BEEF-vdW run on tetragonal Pb2OSe in P4/nmm, tetragonal (remark: doubtful) finished: orientationally averaged effective hole mass (harmonic average) = 0.470 m₀
rev-vdW-DF2 run on trigonal Ag2BaC2O6 in P-3, trigonal, on the lattice of PbAg2C2O6 finished: theoretical E_g (direct) = 3.003 eV